DFT results

- Ra2AmWO6 in Fm-3m, no. 225: r2SCAN+U absolute local spin moment on Am including SOC 5.41 μ_B, absolute local spin moment on W including SOC 0.37 μ_B, net spin magnetic moment including spin–orbit interaction 6.80 μB per formula unit
- Ca2UF8 in I4/mmm, no. 139: r2SCAN+U absolute local spin moment on U including SOC 1.63 μ_B, net spin magnetic moment including spin–orbit interaction 1.91 μB per formula unit
- GdAsTe in Pnma: r2SCAN+rVV10 absolute local spin moment on Gd including SOC 7.02 μ_B
- Ni9IrGe2 in P4/mmm, no. 123: r2SCAN absolute local spin moment on Ir including SOC 0.73 μ_B, net spin magnetic moment including spin–orbit interaction 4.14 μB per formula unit